{"compound": "ZrBa₂GeO₆", "space_group": "Fm3̄m, cubic", "method": "DD-RSH-CAM+SOC", "calculated minimum direct band gap [eV]": 6.934}
{"compound": "rubidium hydrosulfide", "space_group": "Cmcm, orthorhombic", "system": "-1% biaxial strain parallel to (001)", "method": "SevenNet-l3i5 (machine-learned potential)", "average volume per atom [Å³ per atom]": 27.3}
{"compound": "ordered Zn₀.₅Cd₀.₅SnO₃", "space_group": "R3, rhombohedral", "method": "DFT-r2SCAN", "CBM effective mass [m₀]": 0.20}
{"compound": "MoHf₂Sb", "space_group": "P4/mmm, tetragonal", "method": "MS1", "average volume per atom [Å³ per atom]": 19.5}